DFT results

BLYP gives the neutral Vac_La defect (6-fold site) in Au₃Ir₃La₈Rh (R3̄m) (vs. pure elements, 30 atoms/cell) (remark: doubtful: it includes the strain energy of another functional's geometry) a defect formation energy of 3.0 eV.
DFT-r2SCAN gives the neutral Vac_Ir defect in Ir₃La₈SeTe₄ (R3̄m) (vs. pure elements, 32 atoms/cell) a defect formation energy of 1.9 eV.
PBEsol+D3 predicts that a neutral Cs interstitial in Cs2BiCl5 (I4mm) (32-atom cell, from the pure elements) (remark: doubtful: it includes the strain energy of another functional's geometry) has a defect formation energy of -1.3 eV.
DFT-HSE06 predicts that the neutral Vac_Mg defect (next to 2 Ag, 5 La, 4 Mg and 1 Rh) in AgLa₂Mg₄Rh (Amm2) (vs. pure elements, 32 atoms/cell) (remark: doubtful: it includes the strain energy of another functional's geometry) has a defect formation energy of 1.6 eV.
DFT (LDA) predicts that the neutral Co_Sc defect in Co₂In₄Sc₃ (P6̄) (vs. pure elements, 27 atoms/cell) (remark: doubtful: it includes the strain energy of another functional's geometry) has a defect formation energy of 3.0 eV.
DFT-PBEsol predicts that the neutral Vac_Ca defect in Ca₂Nb₃O₈ (C2/m) (vs. pure elements, 26 atoms/cell) (remark: doubtful: a missing or small moment may come from starting with too little spin, or none) has a defect formation energy of 3.6 eV.
DFT-r2SCAN predicts that a neutral O vacancy (site 3 of 3) in V2AgO6 (P-1) (36-atom cell, from the pure elements) (remark: doubtful: it includes the strain energy of another functional's geometry) has a defect formation energy of 2.0 eV.
DFT-HSE06 predicts that a neutral F interstitial in RbNiBr3 (P63/mmc) (30-atom cell, from the pure elements) (remark: not the ground state; doubtful: it includes the strain energy of another functional's geometry) has a defect formation energy of 0.2 eV.